{"compound": "4H-SiC", "space_group": "P63mc, no. 186", "system": "Ti substituting for C (Ti_C), 4H polytype, C(h) site, +1 charge state, 1 unpaired electron, off-site Ti akin to an interstitial adjacent to a vacancy, 1×10^20 cm⁻³ defects, no phonon–carrier scattering, directional average", "method": "PBEsol (partly with r2SCAN force constants) + T-matrix and Boltzmann transport", "remark": "the same calculation in r2SCAN missed its lab check on dopants that give free carriers; the defect's scattering is probably a little low; leaves out scattering by the defect's spin or reorientation; from a small supercell, whose images affect the defect strongly", "kL (T = 300 K, boundary scattering length 20 nm) [W/m-K]": 20.4, "kL (T = 300 K, boundary scattering length 100 nm) [W/m-K]": 37.7, "kL (T = 300 K, boundary scattering length 1000 nm) [W/m-K]": 64.6}